Relaxed structures from a DFT study of interstitial C near the interface of Al2O3 on 4H-SiC(0001)

They can include metastable forms and reference structures, such as a clean host or a free molecule. Learned potentials proposed many of the starting structures, and made any amorphous part.

A periodic cell (Al50C76H4O81Si75), relaxed in r2SCAN:
286
Lattice="11.0974 0 0 -0.4268 11.0892 0 0.2194 0.2714 24.2736" pbc="T T T"
C 8.157 0.795 0.125
C 10.308 3.075 0.22
C 7.296 3.746 0.213
C 4.261 4.436 0.176
C 6.464 6.655 0.228
C 0.417 8.204 0.21
C 5.565 9.626 0.183
C 0.037 0.088 0.299
C 5.154 1.516 0.314
C 3.412 7.51 0.276
C 8.657 8.911 0.267
C 2.568 10.472 0.281
C 2.192 2.333 0.377
C 1.273 5.231 0.375
C 9.438 5.978 0.426
Si 6.464 0.265 0.803
Si 8.587 2.52 0.79
Si 5.588 3.27 0.839
Si 4.719 6.188 0.765
Si 6.87 8.4 0.793
Si 0.438 1.838 0.887
Si 7.71 5.449 0.903
Si 1.684 7.013 0.862
Si 3.902 9.206 0.899
Si 0.852 9.895 0.882
Si 8.978 10.682 0.857
Si 3.47 1.071 0.98
Si 2.617 4.053 1.002
Si 10.683 4.739 1.046
Si 9.893 7.698 0.989
C 6.446 0.302 2.724
C 8.578 2.527 2.724
C 5.58 3.275 2.746
C 4.713 6.231 2.705
C 6.883 8.444 2.715
C 3.449 1.064 2.823
C 0.468 1.809 2.78
C 2.595 4.03 2.847
C 7.71 5.477 2.789
C 1.727 6.972 2.771
C 9.857 7.712 2.843
C 3.866 9.209 2.774
C 0.889 9.931 2.774
C 8.999 10.673 2.756
C 10.694 4.746 2.879
Si 1.732 0.565 3.416
Si 9.844 1.309 3.393
Si 6.869 2.036 3.361
Si 3.89 2.796 3.431
Si 8.973 4.241 3.431
Si 5.995 5.003 3.385
Si 3.024 5.767 3.412
Si 8.136 7.21 3.406
Si 5.161 7.954 3.356
Si 2.16 8.698 3.405
Si 10.275 9.447 3.417
Si 7.292 10.169 3.376
Si 4.319 10.918 3.408
Si 0.886 3.518 3.459
Si 0.035 6.484 3.457
C 1.734 0.57 5.304
C 9.843 1.313 5.294
C 6.857 2.046 5.27
C 3.878 2.793 5.313
C 0.886 3.524 5.333
C 8.98 4.258 5.319
C 5.997 5.011 5.285
C 3.02 5.759 5.305
C 0.029 6.484 5.333
C 8.132 7.224 5.3
C 5.151 7.963 5.268
C 2.158 8.701 5.297
C 10.272 9.452 5.307
C 7.284 10.175 5.279
C 4.3 10.921 5.294
Si 6.434 0.323 5.906
Si 3.444 1.065 5.923
Si 0.453 1.797 5.934
Si 8.554 2.535 5.926
Si 5.588 3.285 5.917
Si 2.597 4.029 5.933
Si 10.694 4.755 5.944
Si 7.702 5.502 5.925
Si 4.729 6.245 5.92
Si 1.735 6.98 5.936
Si 9.84 7.725 5.929
Si 6.852 8.455 5.915
Si 3.866 9.196 5.911
Si 0.883 9.935 5.93
Si 8.985 10.678 5.921
C 6.42 0.326 7.789
C 3.439 1.075 7.803
C 0.452 1.799 7.814
C 8.547 2.539 7.815
C 5.591 3.296 7.804
C 2.595 4.033 7.813
C 10.692 4.757 7.825
C 7.711 5.514 7.813
C 4.73 6.249 7.812
C 1.727 6.975 7.815
C 9.838 7.732 7.811
C 6.843 8.462 7.81
C 3.849 9.201 7.802
C 0.881 9.934 7.815
C 8.979 10.682 7.811
Si 8.111 0.814 8.444
Si 5.15 1.57 8.425
Si 2.163 2.309 8.439
Si 10.258 3.024 8.439
Si 4.306 4.521 8.439
Si 9.419 6.009 8.447
Si 3.432 7.468 8.43
Si 8.55 8.957 8.442
Si 5.553 9.696 8.423
Si 10.696 11.16 8.44
Si 7.293 3.8 8.455
Si 1.306 5.25 8.454
Si 6.436 6.738 8.463
Si 0.451 8.209 8.45
Si 2.578 10.454 8.454
C 8.08 0.804 10.347
C 5.151 1.593 10.295
C 2.16 2.329 10.326
C 10.241 3.01 10.319
C 4.311 4.518 10.335
C 9.439 6.025 10.321
C 3.415 7.457 10.312
C 0.457 8.204 10.345
C 8.542 8.964 10.341
C 5.51 9.701 10.311
C 10.693 11.149 10.327
C 7.31 3.828 10.367
C 1.303 5.237 10.353
C 6.446 6.738 10.384
C 2.571 10.482 10.366
Si 0.456 1.799 10.902
Si 8.53 2.527 10.915
Si 5.614 3.3 10.922
Si 10.677 4.745 10.944
Si 4.719 6.248 10.942
Si 6.803 8.506 10.929
Si 3.801 9.181 10.89
Si 8.969 10.69 10.924
Si 6.345 0.324 10.961
Si 3.454 1.151 11
Si 2.599 4.039 10.95
Si 7.782 5.554 11.048
Si 1.717 6.947 10.964
Si 9.844 7.74 10.961
Si 0.879 9.926 10.967
H 0.489 1.748 12.376
H 4.691 6.257 12.434
O 10.596 4.675 12.529
O 3.668 9.122 12.539
O 6.122 0.263 12.591
O 3.539 1.415 12.605
O 8.43 2.462 12.58
O 5.661 3.249 12.586
O 2.771 4.093 12.618
O 1.797 6.902 12.623
O 9.779 7.887 12.621
O 0.868 9.728 12.617
O 9.035 10.726 12.564
O 8.034 5.67 12.684
C 6.807 8.344 12.846
Al 4.066 2.914 13.524
Al 4.679 10.241 13.559
Al 9.392 4.11 13.68
Al 8.3 7.281 13.675
Al 2.072 8.461 13.672
O 6 8.87 13.656
Al 10.208 9.448 13.691
Al 9.574 1.053 13.77
Al 6.907 2.434 13.815
Al 2.547 5.391 13.947
O 10.349 2.622 14.149
O 10.48 11.121 14.425
O 7.97 1.037 14.621
O 7.791 3.787 14.634
O 2.861 9.985 14.626
O 5.247 2.101 14.675
O 3.941 4.402 14.717
O 2.881 7.045 14.725
O 8.814 8.837 14.664
O 0.548 8.843 14.796
Al 1.118 10.944 14.871
O 2.029 1.575 14.969
O 1.272 4.503 14.981
O 9.781 5.292 15.028
Al 0.735 2.741 15.084
O 7.656 6.798 15.322
O 5.165 10.608 15.323
Al 7.95 5.121 15.793
Al 6.757 11.26 15.887
Al 0.153 5.471 15.988
Al 4.773 1.328 16.181
Al 3.825 9.626 16.183
Al 8.168 8.382 16.26
Al 4.463 4.368 16.396
Al 2.851 7.151 16.485
O 0.974 6.892 16.6
Al 0.384 8.618 16.633
O 0.578 10.633 16.646
O 10.938 2.381 16.652
O 6.262 4.402 16.779
O 4.553 8.007 16.827
O 2.325 8.86 16.938
O 7.428 10.031 16.933
O 6.408 1.403 16.957
O 4.076 2.752 17.101
O 3.433 11.15 17.082
O 9.718 8.438 17.197
O 8.943 5.073 17.335
O 3.274 5.526 17.262
Al 0.221 0.92 17.549
O 0.38 4.693 17.646
Al 6.843 2.962 17.731
Al 10.056 3.571 17.784
O 7.305 7.458 17.751
Al 1.894 10.446 17.912
O 8.529 2.644 18.111
Al 5.636 7.778 18.222
O 1.811 1.109 18.394
Al 1.916 5.149 18.422
Al 8.671 6.49 18.374
Al 3.293 2.083 18.527
O 9.65 11.231 18.561
O 0.583 9.07 18.659
Al 7.139 10.313 18.719
O 5.545 9.495 18.882
Al 9.908 9.066 19.019
O 2.413 3.537 19.193
O 10.626 2.635 19.267
Al 9.151 1.476 19.419
O 6.156 3.47 19.381
O 2.681 10.033 19.409
O 4.605 1.195 19.487
O 5.363 6.462 19.524
O 9.841 7.235 19.453
O 7.379 0.812 19.578
O 8.191 9.288 19.643
O 1.71 6.428 19.682
Al 4.311 10.482 19.681
O 8.14 5.512 19.768
Al 1.795 8.407 19.843
Al 6.48 5.125 19.953
Al 1.039 2.82 20.095
Al 5.906 2.057 20.472
O 3.406 8.139 20.59
Al 9.437 6.275 20.94
O 1.519 1.356 21.046
O 10.213 9.699 20.969
Al 4.432 6.894 21.07
O 9.616 1.164 21.216
O 0.707 4.165 21.184
Al 1.51 5.806 21.428
Al 8.52 9.182 21.434
O 4.524 10.337 21.444
Al 11.153 0.269 21.497
O 1.376 9.051 21.531
O 4.422 2.56 21.619
O 3.426 5.475 21.606
O 11.026 6.83 21.749
O 8.292 7.388 21.734
O 7.2 2.343 21.802
O 6.452 5.152 21.79
O 5.738 7.885 21.856
O 9.259 4.676 22.015
Al 3.031 9.339 22.031
O 7.272 10.359 21.983
Al 2.981 1.443 22.125
Al 8.254 0.946 22.386
Al 7.66 3.958 22.523
Al -0.005 8.513 22.533
Al 5.754 9.601 22.495
Al 3.928 4.067 22.621
Al 6.885 6.787 22.579
Al 10.857 4.182 22.724
O 2.748 10.961 23.029
O 0.385 0.37 23.15
O 3.525 8.048 23.119
O 9.363 9.154 23.129
O 2.592 2.819 23.176
O 1.233 5.245 23.22
H 5.349 1.778 23.494
H 9.712 6.293 23.612

A periodic cell (Al50C76H4O81Si75, charge +1, net moment 1 μB), relaxed in r2SCAN:
286
Lattice="11.0974 0 0 -0.4268 11.0892 0 0.2194 0.2714 24.2736" pbc="T T T"
C 8.162 0.786 0.125
C 10.312 3.068 0.22
C 7.301 3.737 0.212
C 4.265 4.428 0.176
C 6.473 6.646 0.224
C 0.424 8.194 0.214
C 5.572 9.618 0.182
C 0.042 0.077 0.298
C 5.159 1.506 0.317
C 3.416 7.503 0.277
C 8.663 8.899 0.26
C 2.572 10.465 0.288
C 2.195 2.325 0.386
C 1.279 5.223 0.378
C 9.446 5.967 0.426
Si 6.47 0.255 0.806
Si 8.592 2.51 0.791
Si 5.594 3.26 0.84
Si 4.726 6.18 0.764
Si 6.877 8.39 0.792
Si 0.441 1.828 0.887
Si 7.717 5.439 0.903
Si 1.691 7.003 0.868
Si 3.91 9.196 0.901
Si 0.858 9.885 0.887
Si 8.984 10.671 0.855
Si 3.477 1.061 0.984
Si 2.623 4.045 1.008
Si 9.9 7.686 0.991
Si 10.691 4.728 1.051
C 6.457 0.288 2.729
C 8.589 2.513 2.728
C 4.726 6.217 2.708
C 6.895 8.429 2.717
C 3.462 1.05 2.829
C 0.478 1.794 2.783
C 5.592 3.261 2.75
C 7.721 5.462 2.792
C 1.74 6.958 2.778
C 9.87 7.697 2.846
C 3.879 9.195 2.779
C 0.902 9.916 2.78
C 9.01 10.657 2.757
C 2.608 4.017 2.853
C 10.707 4.731 2.884
Si 1.745 0.55 3.418
Si 9.857 1.293 3.395
Si 6.881 2.02 3.364
Si 3.904 2.781 3.435
Si 8.985 4.226 3.433
Si 6.008 4.988 3.388
Si 3.038 5.752 3.417
Si 8.149 7.195 3.408
Si 5.175 7.939 3.359
Si 2.176 8.683 3.41
Si 10.288 9.432 3.419
Si 7.304 10.153 3.379
Si 4.333 10.902 3.413
Si 0.9 3.502 3.462
Si 0.05 6.469 3.46
C 1.753 0.551 5.31
C 9.862 1.294 5.3
C 6.875 2.025 5.278
C 3.897 2.772 5.32
C 0.906 3.503 5.339
C 8.999 4.239 5.324
C 6.014 4.991 5.293
C 3.041 5.737 5.315
C 0.051 6.466 5.339
C 8.151 7.204 5.306
C 5.171 7.943 5.277
C 2.18 8.683 5.306
C 10.291 9.433 5.31
C 7.302 10.155 5.287
C 4.319 10.901 5.304
Si 6.452 0.301 5.914
Si 3.463 1.045 5.928
Si 0.475 1.777 5.939
Si 8.573 2.515 5.927
Si 5.607 3.264 5.922
Si 2.617 4.005 5.939
Si 10.715 4.735 5.944
Si 7.722 5.481 5.927
Si 4.749 6.225 5.929
Si 1.76 6.96 5.942
Si 9.861 7.705 5.928
Si 6.873 8.435 5.921
Si 3.89 9.174 5.92
Si 0.903 9.915 5.932
Si 9.005 10.659 5.922
C 6.443 0.299 7.807
C 3.464 1.049 7.817
C 0.48 1.776 7.826
C 8.57 2.515 7.82
C 5.612 3.27 7.816
C 2.619 4.002 7.828
C 10.72 4.734 7.829
C 7.736 5.487 7.819
C 4.754 6.226 7.832
C 1.762 6.952 7.827
C 9.866 7.707 7.812
C 6.871 8.436 7.826
C 3.883 9.176 7.821
C 0.906 9.91 7.82
C 9.004 10.66 7.816
Si 8.137 0.79 8.449
Si 5.174 1.544 8.434
Si 10.281 2.999 8.437
Si 4.328 4.496 8.448
Si 9.447 5.984 8.443
Si 0.481 8.182 8.447
Si 8.584 8.934 8.439
Si 5.585 9.669 8.446
Si 10.72 11.137 8.443
Si 2.19 2.278 8.456
Si 7.315 3.773 8.457
Si 1.335 5.226 8.454
Si 6.465 6.706 8.466
Si 3.464 7.451 8.456
Si 2.607 10.421 8.453
C 5.175 1.56 10.314
C 10.266 2.983 10.316
C 4.332 4.492 10.349
C 9.473 5.997 10.317
C 0.493 8.173 10.339
C 8.589 8.937 10.345
C 10.718 11.124 10.334
C 8.111 0.78 10.356
C 2.192 2.287 10.377
C 7.328 3.796 10.376
C 1.34 5.212 10.354
C 6.483 6.696 10.402
C 3.456 7.444 10.358
C 5.565 9.661 10.361
C 2.603 10.44 10.363
Si 0.466 1.77 10.918
Si 8.554 2.503 10.914
Si 5.628 3.276 10.932
Si 10.716 4.716 10.926
Si 6.88 8.448 10.899
Si 8.995 10.668 10.934
Si 6.39 0.299 10.994
Si 3.486 1.081 10.98
Si 2.623 4.012 10.961
Si 7.827 5.512 11.041
Si 4.75 6.218 10.964
Si 1.749 6.923 10.971
Si 9.889 7.708 10.96
Si 3.847 9.169 10.956
Si 0.9 9.894 10.953
H 0.456 1.73 12.399
O 10.66 4.631 12.507
H 4.727 6.208 12.458
O 6.146 0.277 12.619
O 8.431 2.451 12.584
O 5.632 3.236 12.606
O 2.77 4.043 12.643
O 1.819 6.884 12.637
O 9.852 7.857 12.614
O 3.683 9.257 12.609
O 0.862 9.713 12.6
O 9.034 10.718 12.579
O 3.64 1.185 12.664
O 8.124 5.585 12.684
C 6.89 8.243 12.852
Al 4.201 10.828 13.484
Al 4.03 2.964 13.574
Al 9.358 4.238 13.635
Al 2.02 8.519 13.68
O 6.1 8.581 13.654
Al 10.201 9.48 13.681
Al 9.551 1.131 13.76
Al 6.914 2.451 13.811
Al 2.492 5.459 13.944
Al 8.694 7.033 13.86
O 10.275 2.735 14.203
O 10.456 11.185 14.41
O 7.947 1.076 14.624
O 7.775 3.849 14.648
O 2.72 10.18 14.614
O 5.186 2.089 14.675
O 3.894 4.447 14.745
O 9.817 5.721 14.733
O 2.849 7.12 14.736
O 8.865 8.739 14.663
O 0.504 8.859 14.793
O 2.01 1.705 14.902
Al 1.07 11.073 14.904
O 1.194 4.602 14.99
Al 0.693 2.842 15.085
O 5.08 10.638 15.211
O 7.545 6.788 15.307
Al 6.679 11.243 15.814
Al 7.635 5.127 15.86
Al 0.042 5.606 15.955
Al 3.794 9.668 16.118
Al 4.742 1.367 16.224
Al 8.108 8.374 16.241
Al 4.368 4.406 16.438
Al 2.815 7.205 16.496
O 10.939 2.416 16.649
O 0.944 6.949 16.628
Al 0.346 8.666 16.624
O 0.543 10.704 16.644
O 6.192 4.402 16.806
O 4.518 8.048 16.832
O 6.389 1.405 16.933
O 2.294 8.924 16.877
O 7.358 10.018 16.867
O 4.046 2.781 17.13
O 8.973 5.133 17.137
O 3.419 11.175 17.07
O 9.669 8.428 17.193
O 3.223 5.57 17.272
Al 0.192 0.975 17.59
O 0.313 4.759 17.62
O 7.276 7.441 17.73
Al 6.801 2.929 17.776
Al 10.039 3.598 17.753
Al 1.878 10.472 17.897
O 8.504 2.721 18.119
Al 5.617 7.808 18.222
Al 8.706 6.515 18.301
O 1.8 1.125 18.409
Al 1.848 5.191 18.413
O 9.586 11.257 18.529
Al 3.263 2.114 18.565
O 0.563 9.101 18.631
Al 7.138 10.338 18.681
O 5.542 9.522 18.876
Al 9.889 9.073 19.02
O 10.626 2.628 19.227
O 2.363 3.573 19.179
Al 9.123 1.504 19.416
O 6.121 3.487 19.391
O 9.846 7.239 19.43
O 2.676 10.029 19.381
O 7.367 0.842 19.533
O 4.587 1.211 19.488
O 5.363 6.481 19.521
O 8.167 9.289 19.611
O 8.169 5.482 19.667
O 1.678 6.457 19.682
Al 4.3 10.491 19.68
Al 1.773 8.429 19.84
Al 6.499 5.151 19.935
Al 1.012 2.838 20.104
Al 5.864 2.083 20.5
O 3.383 8.144 20.596
Al 9.434 6.27 20.908
O 10.186 9.719 20.931
O 1.5 1.373 21.049
Al 4.421 6.904 21.069
O 9.604 1.187 21.208
O 0.681 4.184 21.18
Al 1.5 5.82 21.43
Al 8.504 9.181 21.41
O 4.51 10.341 21.442
Al 11.136 0.274 21.494
O 1.353 9.077 21.527
O 4.395 2.568 21.622
O 3.414 5.48 21.6
O 11.014 6.835 21.744
O 8.276 7.382 21.683
O 7.183 2.343 21.8
O 6.476 5.164 21.764
O 5.728 7.889 21.86
O 9.248 4.681 21.997
Al 3.016 9.339 22.039
O 7.266 10.366 21.966
Al 2.957 1.443 22.139
Al 8.247 0.949 22.386
Al 7.656 3.961 22.52
Al -0.008 8.505 22.546
Al 5.748 9.607 22.49
Al 3.905 4.074 22.627
Al 6.887 6.793 22.57
Al 10.844 4.197 22.729
O 2.74 10.961 23.036
O 0.374 0.343 23.146
O 3.512 8.042 23.12
O 9.357 9.128 23.113
O 2.576 2.822 23.184
O 1.23 5.251 23.22
H 5.352 1.767 23.497
H 9.717 6.285 23.612

A periodic cell (Al50C76H4O81Si75, charge -1, net moment 1 μB), relaxed in r2SCAN:
286
Lattice="11.0974 0 0 -0.4268 11.0892 0 0.2194 0.2714 24.2736" pbc="T T T"
C 8.169 0.798 0.142
C 10.332 3.114 0.237
C 7.31 3.749 0.24
C 4.278 4.463 0.17
C 6.481 6.675 0.198
C 0.454 8.236 0.16
C 5.594 9.63 0.241
C 0.027 0.138 0.315
C 5.171 1.526 0.315
C 3.465 7.559 0.301
C 8.675 8.924 0.285
C 2.213 2.355 0.356
C 1.298 5.273 0.393
C 9.459 5.999 0.431
C 2.63 10.42 0.541
Si 6.481 0.273 0.815
Si 8.61 2.527 0.798
Si 5.597 3.279 0.84
Si 4.746 6.208 0.758
Si 1.721 7.052 0.848
Si 6.894 8.414 0.812
Si 0.459 1.873 0.893
Si 7.727 5.464 0.891
Si 0.878 9.933 0.854
Si 8.99 10.698 0.892
Si 3.482 1.068 0.954
Si 2.637 4.072 0.996
Si 9.922 7.72 0.975
Si 3.951 9.217 0.999
Si 10.706 4.765 1.061
C 6.456 0.319 2.745
C 8.595 2.539 2.738
C 4.733 6.247 2.711
C 6.902 8.448 2.74
C 3.463 1.092 2.829
C 0.484 1.832 2.793
C 5.591 3.29 2.754
C 2.61 4.051 2.849
C 7.725 5.493 2.788
C 1.752 7.003 2.768
C 9.884 7.728 2.84
C 0.882 9.95 2.78
C 8.999 10.682 2.788
C 10.712 4.768 2.894
C 3.904 9.215 2.86
Si 1.747 0.583 3.415
Si 9.86 1.321 3.403
Si 6.883 2.05 3.368
Si 3.902 2.813 3.436
Si 8.989 4.256 3.433
Si 6.011 5.015 3.386
Si 3.042 5.787 3.41
Si 8.16 7.222 3.41
Si 5.188 7.959 3.393
Si 2.173 8.726 3.418
Si 10.284 9.462 3.429
Si 7.298 10.18 3.395
Si 4.331 10.942 3.43
Si 0.903 3.537 3.466
Si 0.059 6.505 3.458
C 1.746 0.583 5.312
C 9.855 1.325 5.307
C 6.87 2.059 5.282
C 3.889 2.809 5.324
C 0.9 3.538 5.344
C 8.993 4.271 5.326
C 6.011 5.022 5.293
C 3.034 5.775 5.311
C 0.045 6.499 5.339
C 8.151 7.233 5.311
C 5.17 7.968 5.301
C 2.166 8.717 5.313
C 10.281 9.463 5.323
C 7.291 10.185 5.3
C 4.311 10.941 5.317
Si 6.444 0.337 5.92
Si 3.454 1.08 5.933
Si 0.465 1.809 5.941
Si 8.566 2.547 5.933
Si 5.6 3.298 5.925
Si 2.609 4.044 5.94
Si 10.707 4.769 5.948
Si 7.716 5.512 5.932
Si 4.743 6.253 5.933
Si 1.748 6.994 5.945
Si 9.855 7.736 5.939
Si 6.869 8.463 5.932
Si 3.878 9.209 5.921
Si 0.892 9.949 5.941
Si 8.995 10.689 5.932
C 6.429 0.336 7.804
C 3.447 1.086 7.816
C 0.461 1.809 7.824
C 8.556 2.549 7.825
C 5.6 3.304 7.815
C 2.604 4.043 7.823
C 10.7 4.767 7.833
C 7.721 5.521 7.824
C 4.74 6.255 7.827
C 1.737 6.985 7.827
C 9.849 7.739 7.823
C 6.857 8.469 7.827
C 3.86 9.21 7.816
C 0.889 9.945 7.828
C 8.989 10.691 7.824
Si 5.158 1.578 8.435
Si 2.17 2.319 8.447
Si 10.266 3.033 8.447
Si 3.442 7.476 8.44
Si 5.564 9.704 8.435
Si 8.121 0.822 8.455
Si 7.301 3.807 8.467
Si 4.314 4.528 8.45
Si 1.313 5.259 8.462
Si 9.428 6.017 8.459
Si 6.446 6.743 8.474
Si 0.46 8.219 8.462
Si 8.563 8.966 8.455
Si 2.587 10.463 8.464
Si 10.704 11.17 8.454
C 5.156 1.597 10.305
C 2.164 2.335 10.333
C 10.245 3.015 10.328
C 4.317 4.523 10.346
C 9.444 6.03 10.334
C 3.422 7.462 10.322
C 5.52 9.704 10.325
C 10.699 11.157 10.344
C 8.088 0.807 10.357
C 7.314 3.83 10.38
C 1.306 5.243 10.361
C 6.453 6.741 10.395
C 0.462 8.213 10.357
C 8.553 8.97 10.352
C 2.578 10.487 10.375
Si 0.461 1.808 10.914
Si 8.535 2.528 10.929
Si 5.617 3.302 10.937
Si 6.816 8.508 10.939
Si 3.809 9.187 10.9
Si 8.976 10.695 10.94
Si 6.353 0.329 10.971
Si 3.457 1.154 11.005
Si 2.603 4.044 10.956
Si 10.681 4.748 10.956
Si 4.725 6.253 10.952
Si 1.721 6.953 10.97
Si 9.85 7.744 10.978
Si 0.886 9.933 10.984
Si 7.787 5.555 11.061
H 0.494 1.764 12.389
H 4.696 6.261 12.445
O 10.591 4.664 12.539
O 3.677 9.127 12.548
O 6.129 0.273 12.602
O 3.532 1.411 12.609
O 8.427 2.45 12.59
O 5.653 3.24 12.6
O 2.769 4.093 12.621
O 1.79 6.907 12.623
O 9.776 7.885 12.637
O 0.878 9.74 12.632
O 9.029 10.724 12.582
O 8.037 5.658 12.697
C 6.821 8.332 12.851
Al 4.054 2.901 13.538
Al 4.698 10.232 13.567
Al 9.372 4.118 13.693
Al 8.295 7.262 13.714
Al 2.068 8.455 13.682
O 6.009 8.863 13.652
Al 10.187 9.43 13.726
Al 9.563 1.05 13.795
Al 6.89 2.408 13.828
Al 2.543 5.382 13.955
O 10.332 2.623 14.174
O 10.469 11.109 14.447
O 7.954 1.026 14.638
O 7.769 3.777 14.627
O 2.845 9.972 14.638
O 5.219 2.078 14.688
O 3.919 4.377 14.727
O 2.886 7.035 14.713
O 8.797 8.805 14.694
O 0.537 8.811 14.792
Al 1.124 10.93 14.866
O 2.019 1.568 14.963
O 1.252 4.506 14.966
O 9.747 5.327 15.016
Al 0.73 2.743 15.095
O 7.592 6.791 15.345
O 5.166 10.583 15.317
Al 7.85 5.105 15.799
Al 6.746 11.245 15.913
Al 0.129 5.492 15.954
Al 4.732 1.309 16.202
Al 3.838 9.604 16.188
Al 8.118 8.366 16.308
Al 4.431 4.339 16.411
Al 2.891 7.146 16.476
O 1 6.877 16.586
Al 0.398 8.6 16.633
O 0.599 10.593 16.635
O 10.969 2.389 16.67
O 6.225 4.354 16.743
O 4.577 8.002 16.768
O 6.358 1.366 16.957
O 2.343 8.836 16.962
O 7.457 10.04 16.952
O 4.039 2.728 17.133
O 3.437 11.107 17.101
O 3.26 5.511 17.239
O 9.72 8.422 17.179
O 8.835 5.054 17.32
Al 0.238 0.892 17.502
O 0.299 4.716 17.598
Al 6.824 2.915 17.691
Al 9.979 3.581 17.741
O 7.233 7.502 17.826
Al 1.9 10.427 17.941
O 8.504 2.566 17.971
Al 5.44 7.776 18.343
O 1.81 1.071 18.371
Al 1.853 5.169 18.352
Al 8.546 6.432 18.401
O 10.092 0.222 18.526
Al 3.235 2.092 18.575
O 0.607 8.984 18.634
Al 7.19 10.298 18.752
O 5.588 9.558 18.9
Al 9.951 8.911 18.974
O 2.312 3.566 19.138
O 10.447 2.817 19.32
O 6.189 3.365 19.35
Al 9.138 1.488 19.395
O 9.78 7.161 19.431
O 5.521 6.224 19.456
O 3.764 7.853 19.536
O 2.614 10.019 19.501
O 7.371 0.814 19.579
O 4.545 1.152 19.55
O 1.639 6.4 19.626
Al 1.991 8.262 19.636
O 8.35 9.373 19.699
Al 4.275 10.421 19.725
O 8.198 5.367 19.79
Al 6.555 4.957 19.998
Al 0.874 3.043 20.073
Al 5.921 1.993 20.459
Al 4.437 6.828 20.763
Al 9.383 6.214 20.947
O 1.312 1.621 20.977
O 10.467 9.645 21.13
O 9.572 1.034 21.16
O 0.672 4.348 21.191
Al 1.468 6.006 21.431
Al 11.213 0.336 21.531
O 4.379 2.673 21.544
O 1.756 8.333 21.476
Al 8.563 9.176 21.493
O 4.434 10.161 21.478
O 3.4 5.603 21.581
O 8.224 7.37 21.682
O 7.182 2.272 21.828
O 6.469 5.045 21.814
O 10.889 6.799 21.776
O 5.631 7.747 21.75
Al 2.854 1.611 21.924
O 7.197 10.248 22.021
O 9.234 4.641 22.065
Al 2.872 9.543 22.216
Al 8.252 0.848 22.387
O 2.124 11.068 22.354
Al 6.824 6.729 22.524
Al 0.047 8.461 22.453
Al 7.669 3.881 22.564
Al 3.915 4.157 22.587
Al 5.63 9.427 22.562
Al 10.871 4.27 22.747
O 11.113 0.552 23.201
O 2.587 2.884 23.158
O 1.249 5.342 23.236
O 3.745 8.373 23.209
O 9.354 9.098 23.156
H 5.358 1.788 23.493
H 9.727 6.316 23.617
